monoclinic-phase HfO₂(001) capacitor with TaN(001) electrodes, Hf atom (bonded to 5 O at 1.98 to 2.68 Å and 1 N at 2.10 Å; 2.6 Å from the defect's centre; 2.5 Å into the monoclinic HfO2(001) from the electrode's outer plane) at an O vacancy (1.9 Å into the monoclinic HfO2(001) from the electrode's outer plane) in a stack
functional: r²SCAN ΔSCF
remark: atoms' shifts narrowly missed their lab check; one small model of the interface; the stack has a lower, rebuilt form; atoms move off their sites; a final state screened by an electron from the metal, up to 1 eV under the poorly screened one; the oxide's binding energies are probably too high
Hf 4f binding energy relative to gas-phase HfF₄ (solid referenced to the Fermi level, gas to the vacuum level): -9.40 eV